Task: estimate the PET-OMat-S (machine-learned potential) result for Ca2Si2P3Br3 [Cm].
Answer: highest zone-centre vibration of the computed cell 499.8 cm⁻¹

Task: estimate the PBEsol result for SiGe [P21].
Answer: highest zone-centre vibration of the computed cell 472.2 cm⁻¹ and energy of mixing from Ge and Si in the P43212 structure 24.64 meV/atom